Computed values

- monoclinic Cr3Se4 [C2/m]: r2SCAN electronic density of states at the Fermi level N(EF) 0.27 per eV per atom